Calculated properties

Q: What does DFT-LDA give for Pb<sub>3</sub>CdS<sub>4</sub> [Pm-3m, No. 221]?
A: The ΔE<sub>f</sub> is -0.63 eV per atom.

Task: estimate the PBEsol+D3(BJ) result for a Sb<sub>As</sub> center in Al<sub>4</sub>P<sub>3</sub>As [P3m1, No. 156] (on 1 of 4 sublattice sites).
Answer: theoretical maximum bandgap in the neighbourhood of the Fermi energy 1.077 eV and theoretical gap between the highest occupied and lowest unoccupied levels 1.077 eV

Q: What does MS-PBEl give for a Tl<sub>Al</sub> center in AlAg<sub>7</sub> [Fm-3m, No. 225] (on 1 of 4 sublattice sites) (remark: doubtful: it includes the strain energy of another functional's geometry)?
A: The substitutional energy is 0.72 eV.

Task: estimate the HISS result for a neutral V<sub>Te</sub> center (next to 1 Ga and 5 In) in Ga<sub>3</sub>In<sub>5</sub>Te<sub>8</sub> [I4/mmm, No. 139] (calculated in a cell of 32 atoms).
Answer: density of states within about 0.4 eV of the Fermi energy 0.342 states/eV per atom

Task: estimate the MACE-MPA-0 (machine-learned potential) result for Ga<sub>2</sub>InP<sub>2</sub>Sb [Cm, No. 8].
Answer: incompressibility 60 GPa

Q: What does hybrid DFT (HSE06) give for Ir<sub>2</sub>Hf<sub>2</sub>Ca [I4/mmm, No. 139] (remark: doubtful: it includes the strain energy of another functional's geometry)?
A: The ΔE<sub>f</sub> is -0.82 eV per atom.

Q: What does r2SCAN+D3(BJ)-ATM give for a neutral Cl vacancy in Rb2OsF2Cl4 [C2/m] (36-atom cell, from the pure elements) (remark: doubtful: it includes the strain energy of another functional's geometry)?
A: The E<sub>form</sub> is 3.29 eV.

Task: estimate the r2SCAN+SOC result for a neutral V<sub>La</sub> center (site 4 of 4) in Sn<sub>2</sub>La<sub>9</sub>Mg [P4/mmm, No. 123] (calculated in a cell of 24 atoms).
Answer: density of states within about 0.4 eV of the Fermi energy 1.230 states/eV per atom

Q: What does DFT (PBEsol) give for BaHfAs2 [R-3m]?
A: The frequency of the lowest Γ-point optical mode (negative values denote imaginary frequencies) is 83.77 1/cm.

Task: estimate the PET-OMat-S (machine-learned potential) result for As substituting for P in YNiP2 [I-4m2] (1 in 18).
Answer: substitutional energy 0.46 eV

Q: What does r2SCAN+rVV10 give for CrW<sub>2</sub>TiN<sub>2</sub>(110) surface [P4mm, No. 99] (d<sub>slab</sub> = 8.4 Å) (remark: doubtful: it includes the strain energy of another functional's geometry)?
A: The surface energy per unit area is 2.53 J/m².

Task: estimate the DFT (r2SCAN) result for SnSb<sub>3</sub>(10-11) surface [R-3m, No. 166] (d<sub>slab</sub> = 12.3 Å) (remark: doubtful).
Answer: density of states within about 0.2 eV of the Fermi energy 0.327 states/eV per atom

Q: What does HSEsol+SOC give for Mo<sub>5</sub>Ta(10-10) surface [P-3m1, No. 164] (d<sub>slab</sub> = 11.6 Å)?
A: The density of states within about 0.2 eV of the Fermi energy is 0.495 states/eV per atom.

Task: estimate the DFT (PBEsol) result for Ni substituting for Ca in Ca2Ta2O7 [Fd-3m] (1 in 8).
Answer: net magnetic moment of the simulation cell (spin only) 2 μB and highest spin magnetic moment among all atomic sites 1.428 μB

Q: What does DFT (PBEsol) give for half-Heusler CoNbGe(110) surface (d<sub>slab</sub> = 14.0 Å)?
A: The ionisation energy is 4.31 eV.

Task: estimate the DFT (PBEsol) result for a neutral Ba<sub>i</sub> center in Ba<sub>3</sub>Ge<sub>2</sub>Te<sub>6</sub> [I4/mmm, No. 139] (calculated in a cell of 33 atoms) (remark: doubtful: the average over energy may be far from the value at the Fermi level itself, and can even change the other way).
Answer: density of states within about 0.4 eV of the Fermi energy 0.248 states/eV per atom

Task: estimate the rVV10 result for a Sb<sub>S</sub> center (site 2 of 3) in In<sub>2</sub>S<sub>3</sub> [P1, No. 1] (on 1 of 21 sublattice sites).
Answer: substitutional energy 2.34 eV

Task: estimate the MACE-MPA-0 (machine-learned potential) result for a Na<sub>Ca</sub> center in RhAgCaH<sub>6</sub> [F-43m, No. 216] (on 1 of 8 sublattice sites).
Answer: substitutional energy 2.18 eV

Task: estimate the hybrid DFT (HSE06) result for a Ge<sub>Bi</sub> center in AlBiO<sub>3</sub> [P4mm, No. 99] (on 1 of 8 sublattice sites).
Answer: theoretical maximum bandgap in the neighbourhood of the Fermi energy 1.442 eV, theoretical gap between the highest occupied and lowest unoccupied levels 1.442 eV, net magnetic moment of the simulation cell (spin only) 1 μB and highest spin magnetic moment among all atomic sites 0.223 μB

Q: What does DFT (r2SCAN) give for a neutral V<sub>Fe</sub> center (site 2 of 4) in PtFe<sub>8</sub>Ti<sub>3</sub> [P3m1, No. 156] (calculated in a cell of 36 atoms) (remark: doubtful)?
A: The max. displacement of host atoms is 0.125 Å.

Q: What does HISS give for Na<sub>3</sub>Sr<sub>2</sub>CaSb<sub>2</sub>Bi(010) surface [Amm2, No. 38] (d<sub>slab</sub> = 7.0 Å)?
A: The EA is 2.41 eV.

Task: estimate the DFT (r2SCAN) result for Cr<sub>6</sub>YGe<sub>6</sub>(10-11) surface [P6/mmm, No. 191] (d<sub>slab</sub> = 7.7 Å) (remark: doubtful).
Answer: surface energy per unit area 1.21 J/m²

Q: What does DFT (r2SCAN) give for a Hf<sub>Ta</sub> center in IrTaSi [Pnma, No. 62] (25% Hf doping)?
A: The density of states within about 0.4 eV of the Fermi energy is 0.368 states/eV per atom.

Task: estimate the DFT (PBEsol) result for Ge<sub>3</sub>Se<sub>4</sub>(110) surface [C2/m, No. 12] (d<sub>slab</sub> = 3.6 Å) (remark: doubtful).
Answer: WF 4.67 eV

Q: What does PET-MAD-S 1.6 (machine-learned potential) give for MgCa<sub>5</sub>Se<sub>6</sub> [P-62m, No. 189]?
A: The average volume per atom is 30.7 Å^3/atom.

Q: What does optB88-vdW give for TaSe<sub>2</sub> [P-6m2, No. 187]?
A: The density of states within about 0.4 eV of the Fermi energy is 0.675 states/eV per atom.

Q: What does HSE06+D3(BJ) give for a neutral V<sub>S</sub> center (3-fold site) in Hg<sub>2</sub>CdS<sub>3</sub> [C2, No. 5] (24-atom supercell, elemental reference states) (remark: doubtful: it includes the strain energy of another functional's geometry)?
A: The E<sub>form</sub> is 1.98 eV.

Task: estimate the PBE0-1/3 result for OsYRa<sub>2</sub>O<sub>6</sub> [Fm-3m, No. 225] (remark: not the ground state).
Answer: theoretical maximum bandgap in the neighbourhood of the Fermi energy 3.449 eV, theoretical gap between the highest occupied and lowest unoccupied levels 3.449 eV and highest spin magnetic moment among all atomic sites 1.721 μB

Task: estimate the vdW-DF2 result for a Bi<sub>Zn</sub> center in Zn<sub>2</sub>SiO<sub>4</sub> [I-42d, No. 122] (on 1 of 8 sublattice sites).
Answer: theoretical maximum bandgap in the neighbourhood of the Fermi energy 2.998 eV and theoretical gap between the highest occupied and lowest unoccupied levels 0.000 eV
When undoped Zn2SiO4 (willemite, R-3) is measured, the band gap is 5.4 eV.

Q: What does HISS give for Cd substituting for Ag (next to 8 Ag, 2 Al and 2 In) in Ag6InAl [P4/mmm] (1 in 24)?
A: The density of states within about 0.4 eV of the Fermi energy is 0.240 states/eV per atom.

Q: What does DFT-LDA give for Ga<sub>5</sub>Al<sub>3</sub>C<sub>6</sub> [Pm, No. 6]?
A: The electron effective mass is 0.24 m0.

Q: What does HISS give for Bi<sub>3</sub>In<sub>13</sub> [Amm2, No. 38]?
A: The density of states within about 0.4 eV of the Fermi energy is 0.416 states/eV per atom.